Calculated properties

1. gas-phase HI activation by Pt(CH2CHCH2)2 through oxidative addition to yield PtH(CH2CHCH2)2I: r2SCAN-D4//ωB97X-D3(BJ) (remark: the same calculation in ωB97M-V missed its lab check on activation energies) ΔH‡(298 K) relative to separated reactants on the singlet surface 4.4 kJ/mol
2. the gas-phase reaction Al(dmap)Cl2 → AlHCl2 + CH3N(CH3)CH2C(CH3)O, dmap: 1-dimethylamino-2-propoxide: rev-vdW-DF2//PBE0-D3(BJ) (remark: the same calculation in ωB97M-V missed its lab check on main-group barriers; the saddle lies below the separated products) transition-state enthalpy relative to reactants at 298 K, one step 220.6 kJ/mol
3. the gas-phase reaction Rh(MeCp)(CO)2 + H2 → RhH(CO)2 + MeCpH: CCSD(T)//PBE0-D3(BJ) (remark: not checked against measurements; the saddle lies below the separated products; oxidative addition wasn't searched) enthalpy of activation at 298 K (one step, relative to separated reactants) 161.0 kJ/mol
4. gas-phase conversion of NbCl5 to Nb(SiCl3)Cl4 via silylation by SiHCl3 with release of HCl: PBE0-D3(BJ)//ωB97X-D3(BJ) (remark: not checked against measurements) ΔH‡(298 K) relative to separated reactants on the singlet surface 110.7 kJ/mol
5. gas-phase reaction Co(MeCp)2 + H2O → Co(MeCp)(OH) + MeCpH: ωB97M-V//PBE0-D3(BJ) (remark: not checked against measurements; a ground state's spin is unsure; the products need a change of spin; the barrier from the reactants' complex may be much higher) enthalpy of activation at 298 K (one step, relative to separated reactants) 115.2 kJ/mol, Δ‡G (one step, 298 K, 1 bar, from separated reactants) 157 kJ/mol, Δ‡G (one step, 500 K, 1 bar, from separated reactants) 188 kJ/mol, Δ‡G (one step, 700 K, 1 bar, from separated reactants) 219 kJ/mol
6. gas-phase formation of MoO(NH2NH)F3 and HF from MoOF4 and N2H4 by protonolysis: ωB97M-V//ωB97X-D3(BJ) (remark: this method missed its lab check on activation energies) ΔH‡(298 K) relative to separated reactants on the singlet surface -6.0 kJ/mol
7. the gas-phase reaction Li(OiPr) → Li(OH) + propene: ωB97M-V//PBE0-D3(BJ) (remark: not checked against measurements) HTS − H_reactants at 298 K, single step 241.6 kJ/mol, one-step Gibbs energy of the transition state relative to the reactants at 298 K and 1 bar 241 kJ/mol, one-step Gibbs energy of the transition state relative to the reactants at 500 K and 1 bar 241 kJ/mol, one-step Gibbs energy of the transition state relative to the reactants at 700 K and 1 bar 241 kJ/mol
8. the gas-phase reaction SiMe3(NHtBu) → SiMe3(NH2) + Me2C=CH2: PBE0-D3(BJ) (remark: not checked against measurements) HTS − H_reactants at 298 K, single step 286.4 kJ/mol, Δ‡S (one step, 298 K, 1 bar) 2 J/(mol K)
9. gas-phase reaction RhO2 → Rh + O2: PBE0-D3(BJ) (remark: the same calculation in ωB97M-V missed its lab check on main-group barriers) transition-state enthalpy relative to reactants at 298 K, one step 287.6 kJ/mol, ΔS‡ at 298 K and 1 bar for one step 8 J/(mol K)
10. gas-phase reaction Hf(OEt)4 + H2S → Hf(OEt)3(SH) + EtOH: PBE0-D3(BJ) (remark: not checked against measurements; the saddle lies below the separated products; the barrier from the reactants' complex may be much higher) enthalpy of activation at 298 K (one step, relative to separated reactants) -1.3 kJ/mol, S(TS) − ΣS(separated reactants) at 298 K and 1 bar, one step -179 J/(mol K)
11. gas-phase reaction Te(NEtMe)2 + NH3 → Te(NH2)(NEtMe) + HNEtMe: ωB97M-V//PBE0-D3(BJ) (remark: not checked against measurements; the barrier from the reactants' complex may be much higher) enthalpy of activation at 298 K (one step, relative to separated reactants) 77.7 kJ/mol, Δ‡G (one step, 298 K, 1 bar, from separated reactants) 123 kJ/mol, Δ‡G (one step, 500 K, 1 bar, from separated reactants) 154 kJ/mol, Δ‡G (one step, 700 K, 1 bar, from separated reactants) 185 kJ/mol
12. gas-phase reaction Hf(NiPr2)(OMe)3 → Hf(NHiPr)(OMe)3 + propene: PBE0-D3(BJ) (remark: not checked against measurements) HTS − H_reactants at 298 K, single step 275.2 kJ/mol, Δ‡S (one step, 298 K, 1 bar) -1 J/(mol K)
13. gas-phase reaction WO2Cl2 + NH3 → WO2Cl(NH2) + HCl: ωB97M(2)//PBE0-D3(BJ) (remark: not checked against measurements; the barrier from the reactants' complex may be much higher) enthalpy of activation at 298 K (one step, relative to separated reactants) 62.7 kJ/mol
14. gas-phase reaction TiCp(OMe)3 + HF → TiF(OMe)3 + CpH: ωB97M(2)//PBE0-D3(BJ) (remark: not checked against measurements; the barrier from the reactants' complex may be much higher) enthalpy of activation at 298 K (one step, relative to separated reactants) 54.7 kJ/mol
15. gas-phase reaction MoH2Cp2 + cyclo[OSiH2OSiH2] → MoH(OSiH2OSiH3)Cp2, second reactant: a molecular model of a siloxane ring of two Si; surface modeled: silica: PBE0-D3(BJ)//ωB97X-D3(BJ) (remark: not checked against measurements) ΔH‡(298 K) relative to separated reactants on the singlet surface 144.3 kJ/mol
16. gas-phase conversion of MoO2Br2 to MoO2(SiH3)Br via silylation by SiH4 with release of HBr: PBE0-D3(BJ)//ωB97X-D3(BJ) (remark: not checked against measurements) ΔH‡(298 K) relative to separated reactants on the singlet surface 144.6 kJ/mol